Calculated properties

magnesium molybdate (MgMoO₄) [No. 2]
functional: hybrid DFT (HSE06)
net moment: 0.00 μB/atom